r2SCAN+rVV10 run on Ag_6/4H-SiC(0001) with each topmost Si atom capped by one H, lowest form found, unreacted with the surface (remark: this method missed its lab check; a larger cell may hold a lower, longer shape) finished: cluster binding energy per atom vs. separated adatoms on the surface (positive = bound) = 1.38 eV, energy required to detach a single atom from the cluster onto the bare surface as an isolated adatom = 2.26 eV, formation energy per atom relative to the bulk metal = 1.42 eV, E_b = (E_slab + n E_atom − E_cluster/slab)/n = 1.75 eV, E_frag (4 + 2 atoms, fragments adsorbed) = 2.10 eV, E_frag (3 + 3 atoms, fragments adsorbed) = 2.88 eV
DD-r2SCAN run on GaN, substitutional Si impurity at the Ga site next to a N vacancy defect (Si(Ga)–Vac(N)), net spin 0 μB at charge +2 and 1 μB at charge +1 (remark: the pair isn't bound at some charges; such values missed their lab check) finished: structural relaxation energy of the q = +2 state from the atomic positions of the q = +1 state = 0.68 eV, electron–phonon coupling strength (Huang–Rhys factor) in charge state +2, from the geometry of charge state +1 = 22, effective harmonic phonon energy of the q = +2 potential energy curve in the +2/+1 configuration coordinate diagram = 26 meV, structural relaxation energy of the q = +1 state from the atomic positions of the q = +2 state = 0.68 eV, electron–phonon coupling strength (Huang–Rhys factor) in charge state +1, from the geometry of charge state +2 = 21, effective harmonic phonon energy of the q = +1 potential energy curve in the +2/+1 configuration coordinate diagram = 27 meV
ωB97M-V//r2SCAN+rVV10 run on HfCp2Cl2 adsorbed on dried amorphous SiO2, with strained, exposed Si and 1.4 free OH per nm², coverage 0.69 per nm², intact (remark: the same calculation in r2SCAN+rVV10 missed its lab check; one small patch, and a learned potential made the glass; the surface is metastable, as it has a lower form) finished: adsorbate binding energy E_b (more negative = stronger binding) = -1.24 eV
RPBE run on single Cu adatom on W-substituted Mo(110) (W in 1/4 of the top layer) (remark: not checked against measurements; the added element's arrangement is assumed) finished: hopping diffusion barrier E_hop along the lowest-barrier direction = 0.274 eV
rev-vdW-DF2 run on phosphorus incorporated at one Al lattice site 2.9 Å beneath the NiAl(100) surface (Al-terminated) finished: P height above the topmost atoms of the clean surface = -2.89 Å, P displacement from the ideal lattice site = 0.04 Å, d_min(P–Ni) = 2.35 Å, net charge on phosphorus (Bader partitioning) = -0.40 e, Δr_max (host atoms) = 0.21 Å
DFT-HSE06 run on CaF2 [Fm-3m], interstitial F next to interstitial H, in its lowest form at each charge (remark: the supercell may bias an open shell's anisotropy; not checked against measurements) finished: min. slope of formation energy vs. (001) biaxial tensile strain across orientational variants of the defect, q = +1, E_F = VBM = -129 meV/%, (dE_f/dε_∥)_max over orientations, (001) biaxial strain, tension positive, q = +1, E_F = E_VBM = -119 meV/%, dE_f/dε for uniaxial stress ∥ [110] (ε > 0 in tension, q = +1, E_F = E_VBM, min. over orientations) = -69 meV/%, formation energy change per unit tensile strain under [110] uniaxial stress, highest value over orientations, q = +1, E_F at the valence band maximum = 3 meV/%
HSE06 on r2SCAN geometries run on a-InGaZnO4 (low density, 4.75 g/cc), Ga atom (bonded to 4 O; 3.78 Å from the defect) at interstitial H (charge +1; as a hydroxyl; nearest metals In at 2.5 Å, In at 2.6 Å, In at 2.7 Å, Zn at 2.9 Å and Ga at 3.2 Å) (remark: such values missed their lab check; a learned potential made the glass; the sign means little, as η is near 1) finished: ⁷¹Ga quadrupole coupling C_Q (eQV_zz/h) = 19.3 MHz
ωB97M(2) with measured sublimation enthalpies and rev-vdW-DF2's formation energy of the solid run on reaction MoO2Br2(g) + 5 SiH2I2(g) → MoSi2(s) + SiBr2(g) + 2 SiO(g) + 5 H2(g) + 5 I2(g) (remark: the same calculation in ωB97M-V missed its lab check) finished: reaction enthalpy at 298 K = 8.09 eV